NiAl (nickel monoaluminide) (Pm-3m), randomly distributed Sn_Al substitutional defects, concentration 12% on the aluminum sublattice, 6.1 per 100 sites overall by DFT (PBEsol) => shortest Sn–Sn distance 2.96 Å, minimum interatomic distance r_min for Sn-Al pairs 2.85 Å, minimum interatomic distance r_min for Sn-Ni pairs 2.51 Å, shortest Al–Al distance 2.77 Å, minimum interatomic distance r_min for Al-Ni pairs 2.38 Å, shortest Ni–Ni distance 2.70 Å